Simulation summary

According to DFT (LDA), Sc2ZrCo3 (P4/mmm) has a density of states within about 0.4 eV of the Fermi level of 0.814 states/eV per atom and a largest spin moment on one atom of 0.000 μB.

At the r²SCAN+rVV10+SOC level, a neutral carbon interstitial in Al12Ru (Im-3, no. 204) (calculated in a cell of 26 atoms) shows a density of states within about 0.4 eV of the Fermi level of 0.301 states/eV per atom.

At the DFT (PBEsol) level, Ba9Ge4O (C2/m) (remark: doubtful: it relaxed to a cell whose proportions differ from the given one's by over 8%) shows a density of states within about 0.4 eV of the Fermi level of 0.480 states/eV per atom.

According to DFT (PBEsol), Re substituting for Mn in BaMnRhP2 (I-4m2) (1 in 5) has a density of states within about 0.4 eV of the Fermi level of 0.537 states/eV per atom.

According to vdW-DF-C09, Ir2TaTi (P4/mmm, no. 123) has a density of states within about 0.4 eV of the Fermi level of 0.594 states/eV per atom.

At the DFT (r2SCAN) level, a neutral Au interstitial in Sr3Pd8Au (C2/m) (36-atom cell) (remark: doubtful: a label or description may not fit the structure that was computed) shows a density of states within about 0.4 eV of the Fermi level of 0.542 states/eV per atom.

At the DFT (PBEsol) level, germanium replacing boron (site 2 of 6) in AlB6N4P3 (R3m, no. 160) (5.56% Ge doping) shows a density of states within about 0.4 eV of the Fermi level of 0.081 states/eV per atom.

According to hybrid DFT (HSE06), a neutral O interstitial in Rh5GaS8 (I-4m2) (28-atom cell) (remark: doubtful: the run may have ended in a false, metastable or unconverged electronic or spin state) has a density of states within about 0.4 eV of the Fermi level of 0.288 states/eV per atom.

At the DFT (r2SCAN) level, a neutral Co vacancy (site 1 of 3) in Ru2RhCo3Al6 (Pm) (36-atom cell) shows a density of states within about 0.4 eV of the Fermi level of 0.350 states/eV per atom.

At the DFT (PBEsol) level, silicon replacing thallium (site 2 of 2) in CoGeO6Tl2 (R3, no. 146) (1-in-8 replacement) shows a density of states within about 0.4 eV of the Fermi level of 0.327 states/eV per atom, a spin polarisation near the Fermi level of -87.42 %, a net spin moment of the cell of 11.68 μB and a largest spin moment on one atom of 2.476 μB.

According to DFT (r2SCAN), FeNiPd2 (P4/mmm, no. 123) has a density of states within about 0.4 eV of the Fermi level of 0.681 states/eV per atom, a spin polarisation near the Fermi level of -61.64 % and a largest spin moment on one atom of 3.399 μB.

At the DFT (PBEsol) level, Co2RhW3 (P-1, no. 2) shows a density of states within about 0.4 eV of the Fermi level of 0.842 states/eV per atom.

At the DFT (r2SCAN) level, silver replacing rhodium in AlRhY4 (F-43m, no. 216) (1-in-4 replacement) shows a density of states within about 0.4 eV of the Fermi level of 0.847 states/eV per atom.

According to hybrid DFT (HSE06), Pt2Sn3 (R-3c, no. 167) has a density of states within about 0.4 eV of the Fermi level of 0.330 states/eV per atom.

According to r²SCAN+SOC, silver replacing zinc (site 5 of 7) in HfMgZn11 (P-1, no. 2) (1-in-22 replacement) has a density of states within about 0.4 eV of the Fermi level of 0.227 states/eV per atom.

At the DFT (PBEsol) level, PdNi2InSb (P3m1) shows a density of states within about 0.4 eV of the Fermi level of 0.521 states/eV per atom.

According to DFT (PBEsol), CoAg (P-3m1) has a density of states within about 0.4 eV of the Fermi level of 0.698 states/eV per atom, a spin polarisation near the Fermi level of -55.52 % and a largest spin moment on one atom of 1.788 μB.

At the DFT (PBEsol) level, germanium replacing silicon in Re4Si2Y (P42/mnm, no. 136) (1-in-8 replacement) shows a density of states within about 0.4 eV of the Fermi level of 0.487 states/eV per atom.

According to BEEF-vdW, Cu2ZnZr2 (P4/mbm, no. 127) has a density of states within about 0.4 eV of the Fermi level of 0.970 states/eV per atom.

According to HSE12, a neutral Mo vacancy in MoSn2 (I4/mcm) (24-atom cell) has a density of states within about 0.4 eV of the Fermi level of 0.396 states/eV per atom.

According to optB88-vdW, In3AsSb2 (C2/m) has a density of states within about 0.4 eV of the Fermi level of 0.391 states/eV per atom.

At the DFT (PBEsol) level, bismuth replacing tungsten (next to 1 C and 5 N) in CN3NbW3 (Cm, no. 8) (1-in-9 replacement) shows a density of states within about 0.4 eV of the Fermi level of 0.338 states/eV per atom.

At the DFT (PBEsol) level, GeHgSb2 (I-42d, no. 122) shows a density of states within about 0.4 eV of the Fermi level of 0.128 states/eV per atom, a shear modulus (Hill average) of 20.49 GPa, a Young's modulus (Hill average) of 53.84 GPa, an elastic constant C11 of 66.99 GPa, an elastic constant C12 of 39.23 GPa and an elastic constant C13 of 39.24 GPa.

According to vdW-DF3-opt1, MoRh6Sn (P4/mmm, no. 123) has a density of states within about 0.4 eV of the Fermi level of 0.735 states/eV per atom.

According to DFT (r2SCAN), Co3GeU2 (P63/mmc, no. 194) has a density of states within about 0.4 eV of the Fermi level of 0.979 states/eV per atom, a spin polarisation near the Fermi level of 23.75 % and a largest spin moment on one atom of 1.303 μB.

At the hybrid DFT (HSE06) level, oxygen replacing carbon (next to 1 Al) in AlC3Y3 (Pmma, no. 51) (1-in-12 replacement) shows a density of states within about 0.4 eV of the Fermi level of 0.247 states/eV per atom.

According to BEEF-vdW, Co3PdNi3 (R3) has a density of states within about 0.4 eV of the Fermi level of 1.160 states/eV per atom, a spin polarisation near the Fermi level of -70.71 % and a largest spin moment on one atom of 1.747 μB.

According to rVV10, CaSi3 (I4/mmm, no. 139) has a density of states within about 0.4 eV of the Fermi level of 0.344 states/eV per atom.

At the DFT (PBEsol) level, a neutral vacant silicon site in Ni2PSiY (I4mm, no. 107) (calculated in a cell of 25 atoms) shows a density of states within about 0.4 eV of the Fermi level of 0.565 states/eV per atom.

At the DFT (r2SCAN) level, a neutral Zn-on-Ti antisite (site 2 of 2) in Ti4ZnInO2 (P-6m2) (32-atom cell) shows a density of states within about 0.4 eV of the Fermi level of 0.604 states/eV per atom.

According to v2-sregTM, rhenium at a substitutional site in alpha-Cr (1-in-32 replacement) has a density of states within about 0.4 eV of the Fermi level of 0.925 states/eV per atom, a net spin moment of the cell of 0.030 μB and a largest spin moment on one atom of 0.024 μB.

According to r²SCAN+D3(BJ), a neutral tellurium-on-selenium antisite (next to 6 Sb) in SbScSeTe2 (C2/m, no. 12) (calculated in a cell of 30 atoms) has a density of states within about 0.4 eV of the Fermi level of 0.193 states/eV per atom.